Calculated properties

formula	symmetry	case	theory	remark	E_form [eV]
MgZnW2O8	P2	neutral W vacancy (site 2 of 2), 24-atom cell, from the pure elements	DFT (r2SCAN)	-	17.96
Bi3SbTe6	-	V_Te^0 defect (site 4 of 6) in a sheet, 20 atoms per supercell, pure elements as reference	PET-MAD-S 1.6+D3(BJ) (machine-learned potential)	-	2.09
chalcopyrite zinc germanium diarsenide	I-42d	V_As^0 defect, 32 atoms per supercell, pure elements as reference	DFT (LDA)	doubtful: it includes the strain energy of another functional's geometry	2.19
In3Sb2As	P2_1	V_Sb^0 defect (site 2 of 2), 24 atoms per supercell, pure elements as reference	r²SCAN+SOC	doubtful: it includes the strain energy of another functional's geometry	2.58
ordered Sc0.5Al0.5N	P3m1	Cu_i^0 defect, 36 atoms per supercell, pure elements as reference	SevenNet-0 (machine-learned potential)	-	2.65
GaAl5As6	Cm	V_As^0 defect (site 4 of 6), 36 atoms per supercell, pure elements as reference	DFT (r2SCAN)	doubtful	4.02
In4PAs2Sb	Amm2	V_In^0 defect (next to 2 As and 2 P), 32 atoms per supercell, pure elements as reference	DFT (PBE)	-	3.19
InAl2P2As	P3m1	neutral P vacancy (next to 3 Al and 1 In), 24-atom cell, from the pure elements	DFT (PBEsol)	doubtful	3.21
Ge5Sn	P3m1	V_Ge^0 defect (site 3 of 5), Sn-rich limit, 24-atom supercell	DFT (PBE)	-	2.21
CuInSnO4	Imma	V_In^0 defect, 28 atoms per supercell, pure elements as reference	DFT (PBEsol)	-	3.67
NaInSe2	R-3m	Na_In^0 defect, 28 atoms per supercell, pure elements as reference	PET-OMat-S (machine-learned potential)	-	1.04
ordered Hf0.5Ti0.5N	P2/m	V_Hf^0 defect (site 2 of 2), 24 atoms per supercell, pure elements as reference	DFT (PBEsol)	-	3.26